Computed values

BiCdBr [Cm, No. 8] by r2SCAN+rVV10 shifted to the HSE06 gap => RI at 589 nm (close to the ab-plane normal) 3.15, refractive index n along [010] at λ = 589 nm 3.38, refractive index at 589 nm for light polarized at 8° to a 3.85
Ba(O2)3 [C2/c] by r2SCAN shifted to the HSE06 gap => refractive index at 589 nm for light polarized at 27° to a 1.38, refractive index n along [010] at λ = 589 nm 0.82, refractive index at 29° from [001] at a wavelength of 589 nm 1.52
K2CuAsCl6 [C2, No. 5] by r2SCAN+rVV10 shifted to the HSE06 gap => refractive index n along [010] at λ = 589 nm 2.17, refractive index at 18° from [001] at a wavelength of 589 nm 2.22, refractive index at 589 nm for light polarized at 56° to a 2.37
Cs3NaRe6(CN)6S8 [Pmna] by r2SCAN shifted to the HSE06 gap => n_a(589 nm) 2.42, refractive index n along [010] at λ = 589 nm 2.40, refractive index at 589 nm for light polarized along c 2.38
Li4CrOsO6 [C2, No. 5] by r2SCAN+U shifted to the HSE06 gap => index of refraction at 589 nm for light polarized perpendicular to the ab-plane 2.13, refractive index n along [010] at λ = 589 nm 2.29, n_a(589 nm) 2.31
LiAc2CoO6 [I4/mmm, No. 139] by r2SCAN+U shifted to the HSE06 gap => ordinary index n_o at 589 nm (E ⊥ c) 3.47, refractive index at 589 nm for light polarized along c 3.21
CsHoGeSe3 [P21/m] by r2SCAN+rVV10 shifted to the HSE06 gap => refractive index at 20° from [001] at a wavelength of 589 nm 2.53, refractive index at 589 nm for light polarized at 42° to a 2.65, refractive index n along [010] at λ = 589 nm 3.79
PbHgF6 [R-3, No. 148] by r2SCAN shifted to the HSE06 gap => ordinary index n_o at 589 nm (E ⊥ c) 1.68, refractive index at 589 nm for light polarized along c 1.72
Cs3Pa2UAs6 [C2/m, No. 12] by r2SCAN+rVV10 shifted to the HSE06 gap => index of refraction at 589 nm for light polarized perpendicular to the ab-plane 3.25, refractive index n along [010] at λ = 589 nm 4.02, n_a(589 nm) 4.01
C18H24N6NiS4 [C2, No. 5] by r2SCAN+rVV10 shifted to the HSE06 gap => refractive index n along [010] at λ = 589 nm 1.81, index of refraction at 589 nm approximately perpendicular to the bc-plane 1.91, refractive index at 3° from [001] at a wavelength of 589 nm 2.27
La2AgBiS5 [Pnma, No. 62] by r2SCAN shifted to the HSE06 gap => n_a(589 nm) 3.34, refractive index n along [010] at λ = 589 nm 3.25, refractive index at 589 nm for light polarized along c 3.18
C4H12CuN2O6 [C2/c, No. 15] by r2SCAN+rVV10 shifted to the HSE06 gap => refractive index at 50° from [001] at a wavelength of 589 nm 1.54, refractive index n along [010] at λ = 589 nm 1.64, refractive index at 589 nm for light polarized at 28° to a 1.66
Sr(BF4)2 [C2/m] by r2SCAN shifted to the HSE06 gap => refractive index n along [010] at λ = 589 nm 1.39, refractive index at 589 nm for light polarized at 39° to a 1.39, refractive index at 15° from [001] at a wavelength of 589 nm 1.40
NiP2O7 [P2_1, No. 4] by r2SCAN+U shifted to the HSE06 gap => refractive index at 53° from [001] at a wavelength of 589 nm 2.50, refractive index n along [010] at λ = 589 nm 3.27, refractive index at 589 nm for light polarized at 37° to a 3.62
Na2PaSe3 [C2/m, No. 12] by r2SCAN+rVV10 shifted to the HSE06 gap => index of refraction at 589 nm for light polarized perpendicular to the ab-plane 2.27, refractive index n along [010] at λ = 589 nm 2.39, n_a(589 nm) 2.40
Cs5AuP2 [P6_3/mmc, No. 194] by r2SCAN+rVV10 shifted to the HSE06 gap => ordinary index n_o at 589 nm (E ⊥ c) 2.68, refractive index at 589 nm for light polarized along c 3.68
Li2SrUF8 [I-4, No. 82] by r2SCAN+U shifted to the HSE06 gap => ordinary index n_o at 589 nm (E ⊥ c) 1.51, refractive index at 589 nm for light polarized along c 1.53
YFeTeO6 [P-31c, No. 163] by r2SCAN+U shifted to the HSE06 gap => ordinary index n_o at 589 nm (E ⊥ c) 2.02, refractive index at 589 nm for light polarized along c 1.93
o'-P2O5 [Pnma] by r2SCAN+rVV10 shifted to the HSE06 gap => n_a(589 nm) 1.67, refractive index n along [010] at λ = 589 nm 1.61, refractive index at 589 nm for light polarized along c 1.64 [experimental value: refractive index 1.545 (orthorhombic, form of density 3.0 g/cm3)]
Rb2Sc2PaSe6 [C2/m, No. 12] by r2SCAN+rVV10 shifted to the HSE06 gap => RI at 589 nm (close to the ab-plane normal) 2.20, refractive index at 589 nm for light polarized at 4° to a 2.44, refractive index n along [010] at λ = 589 nm 2.45
KCuHF6 [P1, No. 1] by r2SCAN shifted to the HSE06 gap => index of refraction at 46° to the b-axis for a wavelength of 589 nm 1.71, refractive index at 48° from [001] at a wavelength of 589 nm 1.88, index of refraction at 48° to the b-axis for a wavelength of 589 nm 1.92
PrCoIrO6 [P312, No. 149] by r2SCAN+U shifted to the HSE06 gap => ordinary index n_o at 589 nm (E ⊥ c) 3.14, refractive index at 589 nm for light polarized along c 3.23
FeV2S4 [P1, No. 1] by r2SCAN shifted to the HSE06 gap => index of refraction at 32° to the b-axis for a wavelength of 589 nm 3.34, refractive index at 18° from [001] at a wavelength of 589 nm 3.41, index of refraction at 59° to the b-axis for a wavelength of 589 nm 4.01
Cu3B6O12·H2O [Fdd2, No. 43] by r2SCAN shifted to the HSE06 gap => n_a(589 nm) 1.82, refractive index n along [010] at λ = 589 nm 1.84, refractive index at 589 nm for light polarized along c 1.79